Within DD-PBE0 on HSE06 geometries, N at the O position (N_O) in bixbyite In₂O₃ [Ia-3] (charge +3, spin 1, about C1 symmetry, nucleus: In with 5 O at 2.06 to 2.37 Å and 1 N at 2.32 Å, 2.32 Å from the atom with the most spin) (remark: the isotropic part lacks core polarization) is found to have an isotropic ¹¹⁵In hyperfine coupling a of -33.8 MHz and an axial ¹¹⁵In hyperfine coupling b (A∥ = a + 2b) of 5.55 MHz.